Computed values

Ti<sub>3</sub>NiGa<sub>2</sub> [P-6m2] was studied in r²SCAN, where its calculated bandgap equals 0.00 eV.
Within HSE06, KLuO<sub>2</sub> [R-3m] is found to have a calculated bandgap of 5.45 eV.
KNi<sub>2</sub>BiTe [I4mm] was studied in r2SCAN+rVV10 (remark: the magnetic order is undecided), where its magnetic moment equals 0.22 μB per atom.
PuVO4 [I41/amd] was studied in r²SCAN, where its formation energy equals -3.12 eV/atom.
Hg1201 [P4/mmm] was studied in r²SCAN, where its average volume per atom equals 18.2 Å^3/atom.
Within r²SCAN, calcium metagermanate perovskite [Pnma] is found to have a G of 116 GPa and a Young modulus of 292 GPa. Experiment gives it a shear modulus of 109 GPa (perovskite, isotropic aggregate value).
K<sub>3</sub>TiS<sub>4</sub> [P3] was studied in r2SCAN+rVV10, where its calculated bandgap equals 0.87 eV.
vacancy-ordered double perovskite cesium hexabromopalladate(IV) was studied in HSE06, where its calculated bandgap equals 1.50 eV. In the lab, Cs2PdBr6 (Fm-3m) shows a band gap of 1.6 eV.
Within r2SCAN+rVV10, La(CN<sub>2</sub>)I [P2<sub>1</sub>/m] is found to have a ρ<sub>calc</sub> of 4.35 g/cm3, an energy relative to the most stable decomposition products of 45 meV per atom and a cohesive energy of 5.72 eV/atom.
Within r2SCAN+rVV10, Zr2Br3Cl [Cm] is found to have an average volume per atom of 25.0 Å^3/atom.
Within HSE06, Tl<sub>2</sub>BiSbTe<sub>4</sub> [R-3m] is found to have a calculated E<sub>g</sub>^dir of 0.52 eV.
BaSr5O6 [Cmmm] was studied in HSE06, where its average volume per atom equals 17.9 Å^3/atom.